Simulation summary

GGA-PBEsol run on NbAs2 (space group C2/m), started as C2/m (remark: doubtful: it includes the strain energy of another functional's geometry) finished: formation energy = -0.54 eV atom⁻¹